First-principles data

| compound | system | method | remark | effective formation energy with chemical potentials set by the stoichiometric bulk crystal at 300 °C [eV] |
|---|---|---|---|---|
| Si adatom on the Si-terminated (110) surface of C49 TiSi$_2$ | top atoms shifted to the lowest form found in the cut's own cell | DFT-PBEsol | not checked against measurements; its lowest form is Si vacancy plus 2 × Si adatom; may depend on the cell's size; may include the magnetism of the slab's underside; this form of the face wouldn't be stable in equilibrium | -0.08 |